Computed values

Calculations on KSbS2 (C2/c, No. 15) with r2SCAN+rVV10 yield a mh* along the heaviest direction of 1.97 m_e, a vertical energy spacing from the valence band edge to the next band below of 0.64 eV, a minimum CB to CB+1 separation ΔE_min around the CBM of 0.00 eV, a minimum splitting between the top two valence bands near the VBM of 0.55 eV and a maximum electron or hole effective mass over all directions of 4.87 m_e.
Calculations on KSbSe2 (C2/c, No. 15) with r2SCAN+rVV10 yield a mh* along the heaviest direction of 2.06 m_e, a vertical energy spacing from the valence band edge to the next band below of 0.44 eV, a minimum CB to CB+1 separation ΔE_min around the CBM of 0.00 eV, a minimum splitting between the top two valence bands near the VBM of 0.35 eV and a maximum electron or hole effective mass over all directions of 2.83 m_e.